DFT results

GaSr₃PO₃ (P6₃/mmc, hexagonal) by r²SCANh -> calculated direct gap Eg,dir 1.701 eV
Ir₂NbTiY (I-4m2, tetragonal) by PBEsol+SOC -> D(E) averaged from about 0.2 eV below to about 0.2 eV above EF 0.689 states/eV per atom
Nb4CP2N (P-3m1) by r2SCAN meta-GGA -> mass per unit volume 7.032 g cm⁻³, average nearest-neighbor distance ⟨dNN⟩ 2.307 angstrom, a 3.309 angstrom, lattice constant c 11.44 angstrom, average of the 3 shortest interatomic distances from the Nb site 2.215 angstrom
W₂TaN₃ (R32, rhombohedral) by SOGGA -> longitudinal wave velocity of the polycrystalline aggregate 6.511 km/s, vt (polycrystal) 3.619 km/s, ΘD (elastic) 553.3 K
Ni2Te (Cmcm), +1% biaxial strain in the (010) plane by rVV10 (remark: without LO-TO splitting) -> highest-frequency Γ mode without LO–TO splitting 253 1/cm
Al₄Ga₂N₅P (P3m1, trigonal), +2.25% biaxial (11-20) strain at constant perpendicular cell length by HSEsol+SOC -> calculated band-gap energy 0.00 eV
Sr₂CsO₆I (R3, rhombohedral) by HISS -> calculated band-gap energy 5.13 eV
VS₂ (P4₂/mnm, tetragonal) by r2SCAN meta-GGA -> mean atomic volume 17.3 Å³ per atom